Calculated properties

Au3Zn2In2 in C2/m / DFT-r2SCAN / N(EF) including spin-orbit coupling: 0.30 per eV per atom
hexagonal InHf4N3 in P6_3/mmc / DFT-r2SCAN / n(N 2p) per atom summed over filled states: 4.1 / occupied N 2p band center relative to the Fermi level: -6.06 eV
triclinic C31H32BrN3O3 in P1 / r2SCAN+rVV10 / elastic stiffness C45: 1.2 GPa / elastic stiffness C46: 0.6 GPa / elastic stiffness C56: 0.4 GPa
monoclinic RbVO(P2O7) in P2_1/c / DFT-r2SCAN / conduction-band density-of-states effective mass: 19 m0 / NC (300 K): 2e+21 cm^-3 / energy offset of the second conduction band from the first: 0.00 eV / valence-band hole effective mass: 8.0 m0 / hole density-of-states effective mass: 7.0 m0 / effective density of states in the valence band at 300 K: 4.6e+20 cm^-3
Tl3CmS3 in P21/m / r2SCAN+rVV10 / calculated band gap with SOC: 1.07 eV
monoclinic Ca3In3Ga in C2/m / DFT-r2SCAN / 3d-projected local density of states at the Fermi level per eV per calcium atom: 0.32 / 5s-projected local density of states at the Fermi level per eV per indium atom: 0.029 / 5p-projected local density of states at the Fermi level per eV per indium atom: 0.47 / 4s-projected local density of states at the Fermi level per eV per gallium atom: 0.011 / 4p-projected local density of states at the Fermi level per eV per gallium atom: 0.30
Cs2NaCeCl6 in Fm-3m / r2SCAN+U / saturation magnetic polarisation Js: 0.035 T
tetragonal ZnFe2F6 in P4_2/mnm / r2SCAN+U / ⟨q_Bader⟩(Zn): 1.53 e / ⟨q_Bader⟩(Fe): 1.61 e / ⟨q_Bader⟩(F): -0.79 e
Ruddlesden-Popper Sr4Fe3O10 / r2SCAN+U / volume per atom: 12.1 Å³/atom
orthorhombic Y2Mg2Cu in Ibam / DFT-r2SCAN / real permittivity ε′ at 633 nm: -10 / Im(ε) at 633 nm: 19
cubic Fr2NaHgF6 in Fm-3m / DFT-r2SCAN / N(EF) including spin-orbit coupling: 0.68 per eV per atom
hexagonal Lu3Ni7B2 in P6_3/mmc / DFT-r2SCAN / ⟨V_Bader⟩(Lu): 13.7 Å^3 / ⟨V_Bader⟩(Ni): 13.4 Å^3 / ⟨V_Bader⟩(B): 8.0 Å^3
Ti6TaRh5 in Immm / DFT-r2SCAN / L* value: 83 / a*: -1 / CIE 1976 b* coordinate: 12 / CIE 1976 a,b chroma: 12
tetragonal Mg2Ni3IrSi4 in P-4m2, Ir-193 Moessbauer spectrometry / DFT-r2SCAN / Ir IS vs. Ir metal: 0.67 mm/s
MgPdSi in P21/c / DFT-r2SCAN / bulk modulus K: 102 GPa
vacancy-ordered double perovskite cesium hexabromoplatinate / r2SCAN+rVV10 / ⟨V_Bader⟩(Cs): 35.7 Å^3 / ⟨V_Bader⟩(Pt): 16.1 Å^3 / ⟨V_Bader⟩(Br): 34.7 Å^3
KBa2IrO4 in I4/mmm / DFT-r2SCAN / paramagnetic Curie–Weiss temperature: -36 K
tetragonal YCo2Ge2 in I4/mmm / DFT-r2SCAN / logarithmic derivative of the magnetic moment with respect to volume: 3.54 / bulk modulus: 122 GPa
SrRh4As12 in Im-3 / DFT-r2SCAN / bulk modulus K: 119 GPa
AuGeTe4 in C2/m / r2SCAN+rVV10 / plasma frequency ωp: 6.61 eV / Fermi velocity vF (rms): 9.49 ×10⁵ m/s / ρλ: 11.2 ×10⁻¹⁶ Ω m² / lowest free-carrier plasma energy: 4.74 eV / largest principal plasma frequency: 7.58 eV / product of resistivity and electron mean free path along the most favourable axis: 8.94 ×10⁻¹⁶ Ω m²
Ta4Nb3Ru in P4/mmm / DFT-r2SCAN / Im ε_inter at ħω = 0.5 eV: 102 / Im ε_inter at ħω = 0.75 eV: 43 / Im ε_inter at ħω = 1 eV: 35 / Im ε_inter at ħω = 1.25 eV: 34 / Im ε_inter at ħω = 1.5 eV: 30 / Im ε_inter at ħω = 2 eV: 21
monoclinic Hf2ZrNi2Pd2P4 in Pm / DFT-HSE06 / calculated band gap Eg: 0.00 eV
monoclinic La6Sb3AsS2 in C2/m / r2SCAN+rVV10 / optical reflectivity R at 450 nm: 33 % / optical reflectivity R at 550 nm: 31 % / optical reflectivity R at 633 nm: 31 % / optical reflectivity R at 650 nm: 31 %
Pb2PdBr6 in P21/c / r2SCAN+rVV10 shifted to the HSE06 gap / static index of refraction (electronic only): 2.39 / ε_inf: 5.70 / real refractive index (589 nm): 2.65 / double refraction at long wavelengths: 0.068 / birefringence at 589 nm: 0.212 / E_onset (direct absorption, α = 1/μm): 2.52 eV